First-principles data

1. Mg on a Cu site at the Σ5 (310)[001] symmetric tilt grain boundary of θ-phase CuAl2, Cu substitutional site, 2.0 Å off the boundary plane, 1 solute/0.91 nm²: r2SCAN (remark: not checked against measurements) E_seg vs. substitutional solute in bulk CuAl2 (E_seg < 0: segregation favored) -0.21 eV
2. a-Si:H with 10 at.% H (H12Si108 model), one NH3 molecule, at the bottleneck of one simulation cell, centered 1.72 Å from the nearest atom of the unperturbed glass, shortest guest–host contact H···H 1.70 Å: r²SCAN on r²SCAN+rVV10 geometries (remark: not checked against measurements; a learned potential made the glass; for the intact gas, which may also react with the glass; what the saddle joins is unconfirmed; a lower path may be missing; the top is approximate, as no saddle converged) overall permeation barrier along the optimal minimum-energy path (MEP) through the glass, referenced to the isolated gas species 1.78 eV, percolation barrier for diffusion through the glass, measured from the deepest site 1.66 eV
3. trinickel aluminide (Ni3Al) (space group Pm-3m), F bound to the Ni vacancy: r²SCAN+rVV10 on rescaled r²SCAN geometries (remark: not checked against measurements; run without spin, though r2SCAN would give the crystal moments) log10 of the vacancy concentration per host atom required to trap 50% of the F at 100 °C -35.4, log10 of the vacancy concentration per host atom required to trap 50% of the F at 400 °C -20.3, log10 of the vacancy concentration per host atom required to trap 50% of the F at 800 °C -13.3
4. boron nitride (BN) (space group F-43m), O–H defect pair (O_N–H_i), charge 0, atom: O with 3 B at 1.55 Å, part of the defect: r²SCAN ΔSCF (remark: such values missed their lab check) O 1s core-level shift with respect to O_N in the +1 charge state -1.56 eV, initial-state contribution to the O 1s core-level shift relative to substitutional O on the N site in charge state +1 -1.91 eV, final-state relaxation contribution to the O 1s BE shift (reference: O on the N sublattice at charge +1) 0.35 eV
5. product complex of the gas-phase reaction Hf(CH3)2Cp2 + HOSiH2OSiH2OH → Hf(OSiH2OSiH2OH)(CH3)2Cp + CpH, singlet; second reactant: a molecular model of a pair of neighbouring silanols; surface modeled: silica: ωB97M-V//ωB97X-D3(BJ) (remark: not checked against measurements) H − H(separated reactants) at 298 K -53.1 kJ mol⁻¹
6. cubic Sc2O3 (space group Ia-3), As on Sc's site, on the 8a site with 6 O neighbours at a mean 2.12 Å, with the pure elements as reservoirs: HSE06 (remark: a hybrid suits this metal reservoir poorly; not checked against measurements) E_form (E_F at midgap) 7.47 eV, most stable charge state with the Fermi level at midgap 2 e, formation energy (charge +2, Fermi level at VBM) 1.75 eV, formation energy (charge 0, Fermi level at VBM) 7.77 eV
7. monoclinic ZrO2 (space group P21/c), vacancy of Zr, net spin 0 μB at charge -2 and 1 μB at charge -3, in a metastable form at charge -3: DD-r²SCAN (remark: one charge is never the lowest (negative U); from an extrapolated curve; such values missed their lab check) E_rel (q = -2, from the q = -3 geometry) 3.24 eV, E_rel (q = -3, from the q = -2 geometry) 4.31 eV
8. an isolated pair of neutral Na and I atoms, lowest electronic state found, head-on collision, by centre-of-mass energy: scalar-relativistic LDA (remark: not checked against measurements) minimum interatomic separation R_min in a collision at 1 eV 1.868 Å, minimum interatomic separation R_min in a collision at 3 eV 1.772 Å, minimum interatomic separation R_min in a collision at 10 eV 1.562 Å, minimum interatomic separation R_min in a collision at 30 eV 1.285 Å, minimum interatomic separation R_min in a collision at 100 eV 0.995 Å, minimum interatomic separation R_min in a collision at 300 eV 0.763 Å
9. Dy-substituted GaN in the zinc blende structure, with a Dy cation site fraction of 25%, no applied stress, one SQS realization with cell contents Ga36Dy12N48: r2SCAN (remark: the same calculation in HSE06 missed its lab check; 4f levels left out) calculated E_g (counting any defect levels) 2.1 eV
10. added Sb atom in a-InGaZnO4, E_F at midgap: PBEsol on r²SCAN geometries (remark: not checked against measurements; a learned potential made the glass; the cell was lower at charge +3 and +4, which isn't counted) preferred charge state 5 e
11. (101) surface of α-cristobalite SiO2 with 4.9 Q³ silanols/nm², band of the rock of CH3 bonded to Ga (3 modes per cell) at the reacting site after the step O-H* + GaMe3 → O-GaMe2* + CH4, A_cell = 1.6 nm²: PBEsol (remark: not checked against measurements; the product may have lower forms) infrared intensity per cell for polarization perpendicular to the surface 54 km/mol
12. amorphous gallium zinc oxide with an atomic Ga:Zn ratio of 5:1, Ga atom (neighbours O at 1.86, 1.87, 1.91 and 1.91 Å; nearest metal Ga at 2.84 Å; 1.83 Å from the defect) at an O vacancy (charge +1; the missing O was bonded to 3 Ga; nearest metals Ga at 1.7 Å, Ga at 1.8 Å, Ga at 2.3 Å, Ga at 3.4 Å and Ga at 3.4 Å): LAK on r²SCAN geometries (remark: not checked against measurements; a learned potential made the glass; the isotropic part lacks core polarization; this form is never the stable one in HSE06) isotropic average Tr(A)/3 of the ⁶⁹Ga hyperfine tensor 312 MHz, ⁶⁹Ga hyperfine tensor eigenvalue closest to zero 280 MHz, ⁶⁹Ga hyperfine principal value (intermediate in magnitude) 284 MHz, ⁶⁹Ga HFC tensor principal value of greatest magnitude 371 MHz
13. dissociation of gaseous GeCl3(OSiH3) into GeCl3 and SiH3O: PBE0-D3(BJ)//ωB97X-D3(BJ) (remark: not checked against measurements) bond cleavage energy at 0 K 4.12 eV
14. a free-standing (-101) film of 8 cation layers cut from monoclinic (P21/c) HfO2, with 1 × (O replaced by NH) on each face per 35 Å² cell: one-shot HSE06 on r²SCAN+rVV10 orbitals and geometries (remark: not checked against measurements; sensitive to the arrangement of H) ionization energy shift with respect to the bare film (referenced to the bulk band edge, average of both faces) -0.64 eV
15. InGaZnO4 in the amorphous phase, Zn atom (bonded to 4 O; 3.34 Å from the defect) at an O vacancy holding one H (charge +1; as H on metal; the missing O was bonded to 2 In, 1 Ga and 1 Zn; nearest metals Ga at 2.0 Å, In at 2.3 Å, Zn at 2.3 Å, In at 2.4 Å and Zn at 3.3 Å): LAK on r²SCAN geometries (remark: such values missed their lab check; a learned potential made the glass) ⁶⁷Zn NMR quadrupolar coupling parameter C_Q -23.8 MHz
16. elemental silicon (Si), substitutional Pt (PtSi), q = +1, spin S = 1/2: r2SCAN (remark: rough, as its electronic state depends on the k-points) Pt–Si distance to the 4 nearest Si neighbors 2.36 Å, radial force constant k_r between Pt and each of its 4 nearest Si neighbours 7.8 eV/Å²
17. tetragonal (P42/nmc) HfO2 with Zr on 50% of the cation sites, with the dopants filling adjacent cation planes in turn, normal to the polar phase's b axis, stress-free, Hf16Zr16O64 cell: HSE06 (remark: the same calculation in r2SCAN+rVV10 missed its lab check; functionals disagree widely) direction-averaged clamped-strain static permittivity 63.2, lowest principal low-frequency permittivity at constant strain, electronic plus ionic 17.7, ε_2^S (static, ε_1^S ≤ ε_2^S ≤ ε_3^S, principal values) 84.9, largest principal static dielectric constant at fixed strain 86.9
18. Mo(PF3) on β-Mo2N(001) with both Mo and N atoms in the terminating layer: rev-vdW-DF2 q_ads (Bader) -0.21 e, ΔΦ_ads at an area of 1.08 nm² per adsorbate 0.48 eV, maximum harmonic vibrational wavenumber of the adsorbate 759 cm^-1
19. amorphous In-Ga-Zn-O (In:Ga:Zn = 2:2:1), O atom (bonded to 2 Ga and 1 Zn; 3.84 Å from the defect) at interstitial H (charge +1; as a hydroxyl; nearest metals Ga at 2.4 Å, In at 2.6 Å, In at 2.7 Å, In at 3.0 Å and Ga at 3.3 Å): r2SCAN (remark: such values missed their lab check; a learned potential made the glass; includes a lasting rearrangement of the glass) C_Q (e²qQ/h) of ¹⁷O 5.47 MHz, asymmetry parameter of the nuclear quadrupole interaction 0.71
20. methyl-terminated OSG (SiCOH) with Me/Si = 1.0 (Si22C22O33H66 cell), reaction Si-O + NH3 → Si-NH2 + H-O of one molecule with one Si-O bond, attack on Si bonded to 3 O and 1 C, cleaving one typical 1.63 Å bond to O that bridges 2 Si at 133°: rev-vdW-DF2 on r²SCAN+rVV10 geometries (remark: the same calculation in r2SCAN+rVV10 missed its lab check on reaction energies; the glass is a bond-switching model) reaction energy relative to the gas-phase molecule and the pristine glass (negative = exothermic) 0.60 eV
21. reaction Ru(cymene)(chd)* + O* → Ru(cyclo[C(CH(CH3)2)CHCHC(CH2)CHCH])(chd)* + OH* on Ru(0001), chd: 1,3-cyclohexadiene, cymene: p-cymene: harmonic transition-state theory on rev-vdW-DF2 (remark: this method missed its lab check on barriers) log10 of the forward rate constant in s⁻¹ at 200 °C, per site at unit coverages -0.4, log10 of the forward rate constant in s⁻¹ at 300 °C, per site at unit coverages 2.0, log10 of the forward rate constant in s⁻¹ at 400 °C, per site at unit coverages 3.6, log10 of the reverse reaction rate per site in s⁻¹ at unit coverages and 300 °C -16.7
22. alpha-aluminium oxide (space group R-3c), C–O defect pair (C_Al–O_i), charge 0, spin 1/2, about C1 symmetry, nucleus: O with 1 C at 1.32 Å and 2 Al at 1.93 to 1.98 Å, 3.45 Å from the atom with the most spin: PBEsol on HSE06 geometries (remark: this charge is never the stable one; the sign means little, as η is near 1) ¹⁷O quadrupole coupling constant 7.46 MHz
23. hydrogen-terminated germanium (111) with one Ge-H bond per top-layer atom, etch step (*Ge)SiH2F + H2O(g) → *GeH + SiH2F(OH)(g) (H2O breaking the last Si-Ge back bond), 1.25 nm² slab model: HSE06-D3(BJ)//r²SCAN+rVV10 (remark: its k-points omit Γ, so the gap may be too wide) calculated initial thin-slab band gap including surface states 1.82 eV, highest occupied level of the slab relative to the vacuum level before reaction -4.96 eV, pre-reaction lowest unoccupied energy level of the slab with respect to vacuum -3.14 eV, calculated band gap of the thin slab at the transition state, including surface states 1.79 eV, calculated band gap E_g of the thin slab after reaction (surface states included, any gas-phase product removed) 1.82 eV, vacuum-aligned highest occupied level of the product slab, free of gaseous products -4.87 eV
24. gas-phase ion-pair formation e⁻ + SiPh(OMe) → Si(OMe)⁺ + Ph⁻ + e⁻: r²SCAN-D4//ωB97X-D3(BJ) (remark: not checked against measurements) thermochemical threshold E_th(0 K) 8.95 eV